{"compound": "TiCuGd2O6", "space_group": "P21/m", "method": "HSE06, on the structure from r²SCAN+U, of the electrons alone, at long wavelengths", "birefringence δ": 0.059, "n": 2.227}
{"compound": "FeSi2O5", "space_group": "Cccm", "method": "r²SCAN+U", "mass density [g/cc]": 2.75, "E_compound − E_competing phases [meV per atom]": 47}